| compound | space group | case | method | remark | A_iso(¹¹⁵In) [MHz] | anisotropic ¹¹⁵In hyperfine interaction constant b (A∥ = a + 2b) [MHz] |
|---|---|---|---|---|---|---|
| bixbyite In2O3 | Ia-3 | interstitial H next to interstitial O, charge 0, spin 1/2, about C1 symmetry, nucleus: In with 6 O at 2.13 to 2.21 Å, 2.13 Å from the atom with the most spin | PBEsol on HSE06 geometries | this charge is never the stable one; the isotropic part lacks core polarization | -129 | 0.62 |
| InGaZnO4 | P2/m | vacancy of Zn, Ga and Zn ordered in rows, charge +1, spin 1/2, about C1 symmetry, nucleus: In with 6 O at 2.09 to 2.37 Å, 2.37 Å from the atom with the most spin | DFT-HSE06 | the state is in doubt; the isotropic part lacks core polarization | -55.1 | 7.02 |